Simulation summary

The (100) surface plane of Li2ZnSiS4 (I-4, no. 82) (8.3 Å film) was studied in DFT (r2SCAN), where its surface energy per unit area equals 0.63 J/m2. The (001) surface plane of Hf2CrN3 (I4/mmm, no. 139) (13.1 Å film) was studied in r²SCAN+rVV10 (remark: doubtful: it includes the strain energy of another functional's geometry), where its surface energy per unit area equals 1.45 J/m2. NbCo4Ag (F-43m, no. 216) was studied in DFT-PBEsol, where its near-Fermi-level density of states (DOS, window half-width ≈ 0.4 eV) equals 1.301 states/eV per atom, its degree of spin polarisation around E_F equals -48.27 %, its largest local spin magnetic moment μ_spin equals 0.835 μB, its magnetocrystalline anisotropy K per atom (K > 0 for an easy axis) equals 0.000 meV atom⁻¹, its magnetocrystalline anisotropy energy density (positive for an easy axis) equals 0.000 MJ/m³ and its orbital moment of the most magnetic element equals 0.058 μB. Tellurium substituting for arsenic in In2Ga2AsSb3 (P3m1, no. 156) (1 in 4) was studied in DFT (LDA) (remark: doubtful), where its total magnetic moment per cell equals 0.192 μB and its largest local spin magnetic moment μ_spin equals 0.048 μB. KScIn2Br6 (R3, no. 146) was studied in RS-DDH, where its computed width of the largest electronic gap close to E_F equals 4.278 eV and its computed HOMO-LUMO gap equals 4.278 eV. The (010) surface plane of LuSeO3F (P2_1/m, no. 11) (6.9 Å film) was studied in hybrid DFT (HSE06), where its computed minimum vertical band gap equals 5.952 eV. Ca3PdGa3Ge2 (P-62m, no. 189) was studied in DFT-PBEsol, where its near-Fermi-level density of states (DOS, window half-width ≈ 0.2 eV) equals 0.309 states/eV per atom, its Voigt–Reuss–Hill shear modulus equals 42.81 GPa, its VRH-averaged elastic modulus E equals 105.7 GPa, its C11 equals 105.6 GPa, its C12 equals 38.09 GPa and its C13 equals 47.23 GPa. The (001) surface plane of gadolinium manganite (Pnma, no. 62) (10.6 Å film) was studied in PET-OMat-S (machine-learned potential) (remark: not the ground state), where its surface energy per unit area equals 1.13 J/m2. The (110) surface of HfTiMoCo (F-43m) (6.6 Å film) was studied in HSEsol (remark: doubtful: it includes the strain energy of another functional's geometry), where its surface energy per unit area equals 2.81 J/m2. Within HSE12s, zinc substituting for gallium in Ca6MgGa (C2/m, no. 12) (1 in 4) is found to have a near-Fermi-level density of states (DOS, window half-width ≈ 0.4 eV) of 0.712 states/eV per atom. MgY4Te5 (I4/m, no. 87) was studied in DFT (r2SCAN), where its a-axis lattice constant equals 9.720 angstrom and its lattice parameter c equals 6.099 angstrom. Iodine substituting for selenium (next to 3 Nb) in NbMoS2Se2 (P3m1, no. 156) (1 in 8) was studied in r²SCAN+D3(BJ), where its a-axis lattice constant equals 3.325 angstrom, its lattice parameter c equals 12.75 angstrom, its ⟨d⟩ from the doped site to its 3 NNs equals 2.822 angstrom and its volumetric strain based on volume per atom equals 2.152 %. Within DFT (LDA), NiCu3 (C2/m, no. 12) is found to have a near-Fermi-level density of states (DOS, window half-width ≈ 0.4 eV) of 0.499 states/eV per atom. Within SevenNet-0 (machine-learned potential), tungsten substituting for manganese in Heusler MnCo2Si (1 in 8) is found to have a substitution energy of 1.20 eV. The neutral hydrogen interstitial in NaSrTa2O6 (Cmmm, no. 65) (30-atom cell) was studied in DFT (r2SCAN), where its largest host-atom relaxation distance equals 0.537 angstrom. The neutral nitrogen interstitial in LaRh6Ge4 (P-6m2, no. 187) (33-atom cell, from the pure elements) was studied in hybrid DFT (HSE06) (remark: doubtful: it includes the strain energy of another functional's geometry), where its defect formation enthalpy ΔH_f equals 2.46 eV. The (110) surface plane of RhCo2Al3 (P4/mmm, no. 123) (6.1 Å film) was studied in DFT (r2SCAN) (remark: doubtful), where its largest local spin magnetic moment μ_spin equals 1.061 μB. The (100) surface of ZrNi5B2 (Immm) (8.4 Å film) was studied in DFT (LDA), where its near-Fermi-level density of states (DOS, window half-width ≈ 0.2 eV) equals 0.523 states/eV per atom. Lead substituting for gallium in chromium gallium carbide MAX phase (P6_3/mmc, no. 194) (25% Pb) was studied in PBEsol+DMFT, where its long-time d-shell moment in the paramagnet (maximum over sites) equals 0.506 μB and its largest instantaneous d-electron local moment equals 2.007 μB. Within DFT-PBEsol, ScCu2Si (Cmcm) is found to have a near-Fermi-level density of states (DOS, window half-width ≈ 0.4 eV) of 0.442 states/eV per atom. Within HISS, Ga2AlBP4 (P3m1, no. 156) is found to have a computed width of the largest electronic gap close to E_F of 1.878 eV and a computed HOMO-LUMO gap of 1.878 eV. Within DFT (r2SCAN), a neutral Ga-on-Fe antisite in Y3Fe4Ga4 (I-42m) (33-atom cell) is found to have a mean outward relaxation of the nearest neighbours around the defect of 0.068 angstrom and a largest host-atom relaxation distance of 0.252 angstrom. Within HSE12s+SOC, V2WMoSi8 (P2/m, no. 10) is found to have a near-Fermi-level density of states (DOS, window half-width ≈ 0.4 eV) of 0.267 states/eV per atom. Mg4La2PtCu (Amm2, no. 38) was studied in mBEEF (remark: doubtful: it includes the strain energy of another functional's geometry), where its ΔE_f equals -0.50 eV per atom.